Simulation summary

r2SCAN-D4/SMD//B3LYP-D4 with no outer waters predicts that coordination of the C₂H₃O₂⁻ anion to [Mn(C₂H₃O₂)(H₂O)₄]⁺ in water to yield neutral [Mn(C₂H₃O₂)₂(H₂O)₃] and release one H₂O (ligand, in any protonation state: acetate) (remark: the same calculation in ωB97M-V/SMD missed its lab check; the method's mean absolute error on like measurements is 10.1 log units) has a log K for binding at 25 °C of 6.7.
HSE06 on r2SCAN geometries gives titanium on the aluminum site at the undissociated basal-plane screw dislocation in AlN (P6₃mc) (Burgers vector 1/3⟨11-20⟩, line along ⟨11-20⟩, core structure: shuffle set, in the middle of a six-membered ring, one defect per 12.4 Å of line) (remark: the same calculation in r2SCAN missed its lab check in Si) a defect–dislocation binding energy at E_F = E_V + 0.27 eV, positive for attraction of 0.65 eV and a defect–dislocation binding energy at E_F = E_V + 5.28 eV, positive for attraction of 1.88 eV.
rev-vdW-DF2 gives the reaction AlH2(EtCp)* → AlH(EtCp)* + H* on Al-terminated NiAl(100) (remark: this method missed its lab check; an adsorbate's ring lies on the surface, and has nearly left its metal) a forward barrier E_a,fwd, referenced to the adsorbed reactant of 0.66 eV.
PBEsol on r2SCAN geometries predicts that W interstitial in a-Si₄O₅N₂ (in charge state 0, mean value across supercells) (remark: not checked against measurements; a learned potential made the glass; an electronic state is unsure) has a ΔE‡ for 10 Å migration from the lowest-energy site of 4.14 eV.
RPBE gives diffusion of the pair of substitutional Cu and a vacancy on Ta sites along the (0001) twin boundary in WC-type TaN (remark: not checked against measurements; not relaxed in its magnetic state) a lowest-direction migration energy relative to bulk of -0.05 eV and a migration barrier in the easiest direction minus the bulk's, plus the segregation energy of -1.40 eV.
rev-vdW-DF2 predicts that MoH2Cp2 adsorbed on Mo(321) precovered with 1.8 (Cp) per nm² (1.67 nm² surface supercell) (remark: an adsorbate's ring lies on the surface, and has nearly left its metal; an adsorbed state may be short-lived; it may split as it lands) has a q_ads (Bader) of -1.69 e, an adsorbate-induced work function change of -0.32 eV and a largest harmonic frequency of the adsorbed species of 3163 cm⁻¹.
DFT-r2SCAN predicts that an In atom (bonded to 6 O; 3.18 Å from the defect) at interstitial H (charge -1; as a hydroxyl; nearest metals In at 2.7 Å, In at 2.8 Å, In at 2.9 Å, In at 3.2 Å and In at 3.7 Å) in amorphous In₂O₃ (remark: such values missed their lab check, which had only other elements; a learned potential made the glass; metals trap two of the electrons, and in HSE06 such forms are almost never as stable as charge +1) has a QCC C_Q for In-115 of 173 MHz and a η_Q of 0.77.
TASK on r2SCAN geometries gives Si-doped GaAlAs₂ (P-4m2, 1.4×10²¹ cm⁻³, 12.5% of Ga sites substituted) (ordered-alloy model without spin-orbit coupling, periodic arrangement of neutral dopant atoms, undoped bulk r2SCAN cell dimensions) (remark: the same calculation in HSE06 missed its lab check) a calculated E_g(charged) − E_g(neutral) for the undoped host with as many extra electrons in jellium of -0.034 eV.
r2SCAN+rVV10 predicts that one triplet O2 molecule in Si₅₂N₅₆H₁₆ supercell representing Si-rich amorphous SiN:H with 13 at% H (lowest-energy interstitial site of one cell, centre 2.57 Å from the nearest pristine host atom, shortest contact with the host O···H 2.53 Å, static configuration) (remark: the glass is a bond-switching model; the search can miss sites where the gas takes an electron or reacts) has an overall charge on the molecule by Bader partitioning of -0.07 e, a fraction of the free-molecule spin retained on the molecule of 0.98, a molecular bond length of 1.228 Å, a max. atomic displ. (host atoms) of 0.06 Å and an energy cost of deforming the glass of 0.01 eV.
DFT-r2SCAN predicts that an In atom (bonded to 5 O at 2.08 to 2.18 Å) in amorphous In-Ga oxide (In:Ga = 2:1) (defect-free, quenched sample 3) (remark: such values missed their lab check, which had only other elements; a learned potential made the glass) has a QCC C_Q for In-115 of 227 MHz and a η_Q of 0.06.
DFT-PBEsol predicts that the band of the bend of OH bonded to Si (mixed with the Si-O stretch of OH bonded to Si; motion of the slab's own bonds; one mode per cell) at the reacting site before the step O-SiMe3* + SiH2Cl2 → O-SiH2Cl* + SiMe3Cl (earlier: SiMe3(NMe2) binds at O-H and loses NMe2 as HNMe2) on α-cristobalite SiO2(101) with 4.9 single silanols per nm² (1.6 nm² cell) (remark: not checked against measurements; rough, from few k-points) has an I_IR per cell (in-plane, x + y) of 82 km/mol.
r2SCAN molecular dynamics predicts that the recoil ejection of OH from the surface of initially bare amorphous HfO2, then modified (added HBr: 0.8 per nm²) (kick along the outward normal to the group OH as a whole, which has 2 O-Hf bonds to the surface and whose O lies 1.17 Å below the highest atom, 1.19 nm² cell at 0 K, one trajectory after a recoil of 8.44 eV) (remark: a learned potential made the glass) has a ΔPE at 62.64 fs of 6.47 eV and a ΔPE at 79.29 fs of 6.62 eV.
r2SCAN+rVV10 gives one Mo atom on unsupported monolayer h-BN with a hole formed by removing one N and its three neighbours, its 6 rim atoms each bonded to one H (at the highest point of the minimum-energy path through the sheet) a distance of closest approach between Mo and H atoms of 2.08 Å.
RPBE//r2SCAN+rVV10 gives the etch reaction Fe(s) + 2 HCl(g) + CO(g) → FeCl2(CO)(g) + H2(g) of solid iron (Im-3m) (remark: not checked against measurements) a total reaction energy per atom removed of -0.27 eV.
r2SCAN on HSE06 geometries predicts that the (Au_Si–Sn_Si) defect complex in Si (charge 0, spin 1/2, about Cs symmetry, nucleus: Si with 3 Si at 2.32 to 2.37 Å and 1 Au at 2.40 Å, with the most spin, mean of 2 alike) has a local spin population from Voronoi analysis of 0.184 electrons.
r2SCAN on r2SCAN+rVV10 geometries gives the reaction Ca-O + H2 → Ca-H + H-O of one molecule with one Ca-O bond in a-CaMgSi₂O₆ (typical Ca–O bond of 2.47 Å, with 5 O around the attacked Ca and 1 Si, 2 Mg and 1 Ca on the leaving O, at angles of 92°, 97° and 117° to the bond) (remark: barely checked against measurements; a learned potential made the glass; other bonds change too; probably about 0.2 eV too low, to judge by coupled cluster on molecules; the search is unsure in glasses with a metal; includes a lasting rearrangement of the glass) a transition-state energy relative to the gas-phase molecule and pristine glass of 2.86 eV.